Calculated properties

Calculations on Al2Mg2Se3Te2 (space group P-3m1) with DFT (LDA) yield a me* of 0.32 m0.
With rVV10, we obtain for a sheet of CoSeBr (space group C2/m) (1 layer) a me* of 0.53 m0.
Calculations on Ba2SbH (space group P4/nmm) with DFT-HSE06 yield a me* of 0.25 m0.
Calculations on Zn2HgS3 (space group P3m1) with DFT-r2SCAN yield a me* of 0.14 m0.
With DFT-HSE06, we obtain for GaAl3SbPAs2 (space group Amm2) a me* of 0.27 m0.
Calculations on SnCdS2 (space group P63mc) with DFT-PBEsol yield a me* of 0.31 m0.
With WC, we obtain for GaNbO4 (space group P2/c) a me* of 1.03 m0.
With DFT-r2SCAN, we obtain for ScPO3 (space group R3m) (remark: doubtful) a me* of 3.47 m0.